Computed values

Within HSE06, a N–P defect pair (N_O–P_Si) in zircon (ZrSiO4) (remark: shallow levels aren't counted) is found to have a lowest stable charge state of -2 e.